Calculated properties

crystal & space group & theory & electronic DOS in a window of about ±0.4 eV centered on the Fermi energy [states/eV per atom] \\
\hline
Sc3Rh2In3 & P-62m & vdW-DF-C09 & 0.634 \\